At the r2SCAN meta-GGA level, rhombohedral Al₂O₃ in R3̄c, rhombohedral (corundum structure, uniaxial tension along [21̄1̄0], all other stress components relaxed) (remark: not checked against measurements; approximate; only a few wavevectors were tested) shows an ideal strength (true stress, limited by phonon instability) of 40.0 GPa and a critical engineering tensile strain ε_c for the first lattice instability of 13.0 %.
At the r2SCAN meta-GGA level, SiC in P63mc (4H polytype, in shear on (11-20) along [0001], other stresses relaxed) (remark: not checked against measurements; approximate; only a few wavevectors were tested) shows a Cauchy stress at the first lattice instability (elastic type) of 44.9 GPa and a critical engineering shear strain γ_c for the first lattice instability of 34.0 %.